DFT results

DFT (PBEsol) gives Ga3P2As(100) (I-4m2) (film thickness 7.8 Å) an electron affinity of 4.18 eV. HSEsol gives TiHfO4(100) (C2) (film thickness 7.3 Å) an electron affinity of 4.15 eV. revTPSS predicts that the (001) surface of rutile HfO2 (P42/mnm) (8.0 Å film) has an electron affinity of 1.73 eV. Experiment gives HfO2 (phase not stated) an electron affinity of 2.5 eV. PBE+D4 gives Li4SSe(11-20) (R-3m) (film thickness 10.4 Å) an electron affinity of 2.17 eV. PW91 predicts that AlGaP2(11-20) (R3m) (film thickness 9.6 Å) has an electron affinity of 4.58 eV. DFT (PBE) gives CuPt-ordered GaInAs2(11-20) (R3m) (film thickness 8.3 Å) an electron affinity of 3.68 eV. r²SCAN+D3(BJ) predicts that a sheet of BiSbSeTe2 (R3m) (1 layer) (remark: doubtful) has an electron affinity of 4.61 eV. HSE06@PBE predicts that CdMgSe2(11-20) (P3m1) (film thickness 6.5 Å) has an electron affinity of 3.61 eV. DFT (PBE) gives a sheet of Hf4S4TeSe3 an electron affinity of 5.12 eV. RPBE predicts that a two-dimensional (2D) nanosheet of Ga2SeS (remark: doubtful) has an electron affinity of 3.90 eV. HSE06@PBE gives Mg3SSe2(11-20) (P3m1) (film thickness 4.2 Å) an electron affinity of 3.04 eV. DFT (PBEsol) predicts that VTl2CS(11-20) (P-6m2) (film thickness 3.5 Å) has an electron affinity of 3.27 eV. HSE06@PBE predicts that SnSeS(110) (Imma) (film thickness 10.6 Å) has an electron affinity of 5.05 eV. RPBE predicts that the (001) surface of LiI (Fm-3m) (8.9 Å film) has an electron affinity of 1.29 eV. Experimentally, LiI (Fm-3m) has an electron affinity of 1.4 eV. revPBE+D3(BJ) gives the (100) surface of GaAl4P5 (I-4m2) (7.8 Å film) an electron affinity of 4.20 eV. DFT (PBEsol) gives the (11-20) surface of Mg3P2 (P-3m1) (8.3 Å film) an electron affinity of 3.47 eV. HSE06@PBE gives a slab model of the (010) surface of AlGaInAs3 (t_film ≈ 10 Å, surface ∥ parent {100}_tet) an electron affinity of 3.90 eV. DFT (PBEsol) predicts that a two-dimensional (2D) nanosheet of MoO2 has an electron affinity of 5.69 eV. DFT (r2SCAN) gives AlN(001) (Fm-3m) (film thickness 8.1 Å) an electron affinity of 1.12 eV. In experiments on AlN (phase not stated), the electron affinity is 1.9 eV (clean surface, approximate). DFT (r2SCAN) predicts that the (010) surface of SnSiO4 (Cmmm) (9.6 Å film) has an electron affinity of 5.23 eV. optB88-vdW predicts that a sheet of SnO (Pmn21) (3 layers) has an electron affinity of 3.13 eV. Measurements on SnO (P4/nmm) find an electron affinity of 3.8 eV (printed film about 4 nm thick, UPS). optB86b-vdW gives a two-dimensional (2D) nanosheet of portlandite (CaH2O2) (number of layers: 2) an electron affinity of 1.55 eV. HSE06@PBE gives Al2Ga2P3As(010) (Cm) (film thickness 3.9 Å) an electron affinity of 3.47 eV. optB86b-vdW gives Na3PN2O6(010) (Imm2) (film thickness 15.7 Å) an electron affinity of 3.09 eV. hybrid DFT (HSE06) gives TiGeO4(010) (Cmmm) (film thickness 16.3 Å) an electron affinity of 6.18 eV. DFT (r2SCAN) predicts that a two-dimensional (2D) nanosheet of MoSeTe (P63mc) (1-layer) (remark: doubtful) has an electron affinity of 4.34 eV. DFT (PBE) predicts that rock-salt KF(001) (film thickness 10.8 Å) has an electron affinity of 0.83 eV. DFT (PBEsol) predicts that Si2As2O(010) (Cmc21) (film thickness 6.3 Å) has an electron affinity of 4.10 eV. DFT (PBE) predicts that the (010) surface of InSc2BN4 (Cm) (8.6 Å film) (remark: doubtful: the cells may differ in a second way, such as a distortion that only some of them made, so their differences needn't come from the stated change) has an electron affinity of 2.57 eV. DFT (PBEsol) predicts that Sc2YN3(010) (Immm) (film thickness 7.0 Å) has an electron affinity of 3.28 eV. WC predicts that Ge3Si(10-10) (P63mc) (film thickness: 10.2 Å, termination: H) has an electron affinity of 3.50 eV. hybrid DFT (HSE06) gives rutile TiO2(100) (P42/mnm) (film thickness 11.5 Å) an electron affinity of 5.07 eV. Measurements on TiO2 (rutile, P42/mnm) find an electron affinity of 4 eV (single crystal, vacuum-reduced n-type, derived using Au work function 4.9 eV, Au Schottky barrier height).